First-principles data

formula & space group & theory & result \\
\hline
La₈Al₂Sn & Immm & DFT-r2SCAN & mean Bader basin volume (La) 30.0 Å³; mean Bader basin volume (Al) 34.7 Å³; mean Bader basin volume (Sn) 41.4 Å³ \\
cryolite-type Na₃NiF₆ & - & r²SCAN+U & mean Bader basin volume (Na) 8.1 Å³; mean Bader basin volume (Ni) 7.0 Å³; mean Bader basin volume (F) 14.8 Å³ \\
YScRh & P6̄2m & DFT-r2SCAN & mean Bader basin volume (Y) 17.2 Å³; mean Bader basin volume (Sc) 13.0 Å³; mean Bader basin volume (Rh) 35.6 Å³ \\
Zr5Ru4Pt & P4/mmm & DFT-r2SCAN & mean Bader basin volume (Zr) 13.1 Å³; mean Bader basin volume (Ru) 21.7 Å³; mean Bader basin volume (Pt) 23.5 Å³ \\
Sc₅Bi₂Sb₂ & Cmce & DFT-r2SCAN & mean Bader basin volume (Sc) 13.3 Å³; mean Bader basin volume (Bi) 42.4 Å³; mean Bader basin volume (Sb) 36.2 Å³ \\
C7H13NO4 & Pc & r²SCAN+rVV10 & mean Bader basin volume (C) 7.0 Å³; mean Bader basin volume (H) 5.7 Å³; mean Bader basin volume (O) 14.5 Å³; mean Bader basin volume (N) 13.9 Å³ \\
CaMn2O(PO4)2 & Pnma & r²SCAN+U & mean Bader basin volume (Ca) 12.1 Å³; mean Bader basin volume (Mn) 8.3 Å³; mean Bader basin volume (P) 2.7 Å³; mean Bader basin volume (O) 14.7 Å³ \\
Au₃Sb₂Te₂ & P1̄ & r²SCAN+rVV10 & mean Bader basin volume (Au) 24.7 Å³; mean Bader basin volume (Sb) 25.5 Å³; mean Bader basin volume (Te) 30.9 Å³ \\
Mg6CoGa2 & Imm2 & DFT-r2SCAN & mean Bader basin volume (Mg) 7.4 Å³; mean Bader basin volume (Co) 43.3 Å³; mean Bader basin volume (Ga) 39.8 Å³ \\
La₃RhC₄ & C2/m & DFT-r2SCAN & mean Bader basin volume (La) 22.1 Å³; mean Bader basin volume (Rh) 21.2 Å³; mean Bader basin volume (C) 13.9 Å³ \\
La₂InSi₂ & Pbam & DFT-r2SCAN & mean Bader basin volume (La) 23.9 Å³; mean Bader basin volume (In) 31.7 Å³; mean Bader basin volume (Si) 24.3 Å³ \\
La₂Pd₃Ge₃ & Pmmn & DFT-r2SCAN & mean Bader basin volume (La) 22.1 Å³; mean Bader basin volume (Pd) 20.9 Å³; mean Bader basin volume (Ge) 19.8 Å³ \\